Calculated properties

## FeGa$_2$F$_9$ (P$\bar{3}$m1)
r2SCAN+rVV10 results
mass per unit volume: 3.74 g/cm³
formation energy with respect to competing phases: 45 meV per atom
cohesive energy: 4.38 eV per atom

## BaAlH$_5$ (Pna2$_1$)
r²SCAN results
mass per unit volume: 3.43 g/cm³
formation energy with respect to competing phases: -42 meV per atom
cohesive energy: 2.91 eV per atom

## Hf2NbPb (P4/mmm)
r²SCAN results
mass per unit volume: 12.78 g/cm³
formation energy with respect to competing phases: -29 meV per atom
cohesive energy: 5.62 eV per atom
DOS at E$_F$: 0.56 per eV per atom

## Bi$_{31}$CrO$_{32}$Se$_{16}$ (Cmm2)
r²SCAN results
mass per unit volume: 9.27 g/cm³
formation energy with respect to competing phases: 27 meV per atom
cohesive energy: 3.63 eV per atom

## NaBiTe$_2$ (R$\bar{3}$m)
r²SCAN results
mass per unit volume: 6.13 g/cm³
formation energy with respect to competing phases: -57 meV per atom
cohesive energy: 2.62 eV per atom

## Ge$_8$Te$_7$Se (R3m)
r2SCAN+rVV10 results
mass per unit volume: 6.02 g/cm³
formation energy with respect to competing phases: 37 meV per atom
cohesive energy: 3.35 eV per atom

## Zr$_6$Ta$_6$N (Fd$\bar{3}$m), non-spin-polarized
r²SCAN results
mass per unit volume: 10.88 g/cm³
cohesive energy: 6.91 eV per atom
DOS at E$_F$: 0.981 per eV per atom

## Sr$_7$CaMn$_4$Sb$_4$O$_{24}$ (I$\bar{4}$)
HSE06 results
mass per unit volume: 5.88 g/cm³
formation energy with respect to competing phases: 7 meV per atom

## Ti$_4$SnSb (P$\bar{6}$m2)
r²SCAN results
mass per unit volume: 6.57 g/cm³
formation energy with respect to competing phases: 62 meV per atom
cohesive energy: 4.49 eV per atom
DOS at E$_F$: 0.60 per eV per atom

## Ga$_2$AlAsTe$_3$ (P1)
r²SCAN results
mass per unit volume: 5.09 g/cm³
formation energy with respect to competing phases: 42 meV per atom
cohesive energy: 3.14 eV per atom

## BaAl(BO$_3$)F$_2$ (P$\bar{6}$2c)
r²SCAN results
mass per unit volume: 4.47 g/cm³
formation energy with respect to competing phases: -21 meV per atom
cohesive energy: 6.21 eV per atom

## Fe$_6$Co (R$\bar{3}$m)
r²SCAN results
mass per unit volume: 8.10 g/cm³
formation energy with respect to competing phases: 8 meV per atom
cohesive energy: 4.74 eV per atom
DOS at E$_F$: 0.60 per eV per atom

## ReGa$_{31}$Sb$_{24}$As$_8$ (Cm)
r2SCAN+rVV10 results
mass per unit volume: 5.68 g/cm³
formation energy with respect to competing phases: 60 meV per atom
cohesive energy: 3.22 eV per atom

## Co$_7$Ni$_2$ (P$\bar{3}$1m)
PBEsol results
mass per unit volume: 9.41 g/cm³
formation energy with respect to competing phases: 29 meV per atom
DOS at E$_F$: 1.04 per eV per atom

## V$_2$P (Pnma)
r2SCAN+rVV10 results
mass per unit volume: 5.90 g/cm³
formation energy with respect to competing phases: -9 meV per atom
cohesive energy: 5.36 eV per atom
DOS at E$_F$: 0.64 per eV per atom

## Ba8HfTi7O24 (I4mm)
r²SCAN results
mass per unit volume: 6.31 g/cm³
formation energy with respect to competing phases: 6 meV per atom
cohesive energy: 6.52 eV per atom